Computed values

Calculations on SrSbSe2F in P4/nmm, no. 129 with HSE06 with spin–orbit coupling yield an intrinsic σ/τ at 300 K of 2.9 ×10¹⁸ per Ω m s, an intrinsic σ/τ at 600 K of 8.1 ×10¹⁸ per Ω m s and an intrinsic σ/τ at 900 K of 14 ×10¹⁸ per Ω m s. With r²SCAN with spin–orbit coupling, we obtain for CuAsS2 in Pnma, no. 62 (remark: The undoped crystal's own electrons and holes change the coefficient by 10 μV/K or more up to 10¹⁹ per cm³ at 600 K and up to 10²⁰ at 900 K, and the second set's often at heavier doping and lower temperature too. Those values, of which some even have their sign reversed, hang on the gap, and on giving electrons and holes the same relaxation time. r2SCAN usually makes a gap too narrow. HSE06 gives these bands a gap of 1.15 eV) an intrinsic σ/τ at 300 K of 0.00060 ×10¹⁸ per Ω m s, an intrinsic σ/τ at 600 K of 0.16 ×10¹⁸ per Ω m s and an intrinsic σ/τ at 900 K of 1.2 ×10¹⁸ per Ω m s.